First-principles data

When the gas-phase reaction Sn(OH)4 → Sn(OH)3 + OH is calculated with a collision-limit estimate on ωB97M(2)//PBE0-D3(BJ) (remark: not checked against measurements), the log10 of an upper bound on the high-pressure rate constant in s⁻¹ (200 °C) is -23.1, the log10 of an upper bound on the high-pressure rate constant in s⁻¹ (300 °C) is -15.9 and the log10 of an upper bound on the high-pressure rate constant in s⁻¹ (400 °C) is -10.9.
When a Si-on-Hf substitution complexed with a Si-on-Hf substitution in baddeleyite-type HfO₂ (charge state -2, C1 symmetry) is calculated with r2SCAN, the mean distance from Si to 4 O neighbours (for the defect's Si with the shorter distance to its nearest O) is 1.673 Å, the mean distance from Si to 3 O neighbours (for the defect's Si with the longer distance to its nearest O) is 1.776 Å and the net spin moment is 0 μB.
When Pca2_1 Hf₀.₅Zr₀.₅O₂:Sn with 6.25% Sn on the cation sublattice and 3.12% uncompensated O vacancies on the O sublattice (stress-free, one Hf₁₅Zr₁₅Sn₂O₆₂ SQS, monodomain, 1 = long axis, 3 = polarization direction with fluorite as the nonpolar reference) is calculated with r2SCAN+rVV10 (remark: not checked against measurements), the elastic constant C44 is 84 GPa, the elastic constant C55 is 85 GPa and the elastic constant C66 is 111 GPa.
When an O atom (bonded to 2 In and 1 Ga; 3.36 Å from the defect) at an O vacancy (charge 0; the missing O was bonded to 2 Ga and 1 Zn; nearest metals Ga at 1.4 Å, Zn at 1.4 Å, Ga at 2.1 Å, Zn at 3.5 Å and Zn at 3.6 Å) in amorphous InGaZnO4 (cooled at 3 K/ps) is calculated with r2SCAN (remark: such values missed their lab check; a learned potential made the glass), the quadrupole coupling C_Q of ¹⁷O is 3.66 MHz and the field-gradient asymmetry η is 0.31.